DFT results

When Mg2PCl (space group P3m1) is calculated with TPSS, the calculated bandgap is 1.95 eV.
We ran DFT (PBE) on substitutional sodium on the magnesium site (NaMg) (site 1 of 4) in Mg4GeSiO8 (space group Ima2) (sublattice concentration 1/8) (remark: doubtful) and found that its net magnetic moment of the simulation cell (spin only) is 1 μ_B.